First-principles data

## SnAl4Ga2LiAs7 in P3m1, #156
HSE06 results
calculated band gap: 1.35 eV

## TaBeBO5 in P21/c, #14
HSE06 results
calculated minimum direct band gap: 4.47 eV
density: 6.86 g cm⁻³
decomposition energy ΔEd (compound minus competing phases): 192 meV/atom

## cesium barium iodide CsBa2I5 in Cmcm, #63
HSE06 results
calculated minimum direct band gap: 4.94 eV
calculated SOC-corrected band gap: 4.57 eV
density: 3.85 g cm⁻³
decomposition energy ΔEd (compound minus competing phases): 36 meV/atom
lab value: CsBa2I5 (P21/c): density = 4.8 g/cm³

## Na10Cu5Ti4GeO20 in C2/m
r2SCAN+U, with HSE06's ε∞ results
highest phonon frequency at Γ with the non-analytical term correction: 683 cm⁻¹
zero-frequency birefringence: 4.54

## calcium zinc oxide CaZnO2 in R-3m, #166
r2SCAN results
density: 4.94 g cm⁻³
cohesive energy: 4.63 eV/atom

## Cd2AsI in Pmc21, #26
HSE06+D3 results
E_f: -0.28 eV/atom

## GeSbTe3 in R3m
vdW-DF-cx results
total magnetic moment per atom: 0.00 Bohr magnetons per atom

## scandium hafnium nitride ScHf3N4 in R-3m, #166
LDA results
shear modulus μ: 183 GPa
modulus of elasticity: 450 GPa

## Cs5As6F in P-6m2
HSE06 results
calculated minimum direct band gap: 1.33 eV

## InAs2Se2 in R-3m
rev-vdW-DF2 results
average volume per atom: 23.1 Å^3/atom

## Ag3CdIn4 intermetallic in Amm2, #38, (100)-oriented surface
r2SCAN+rVV10 results
surface energy γ: 0.50 J/m²

## cesium neodymium bromide CsNd2Br7 in Cmc21, #36
HSE06 results
remark: 4f levels left out
calculated minimum direct band gap: 4.65 eV
calculated SOC-corrected band gap: 4.40 eV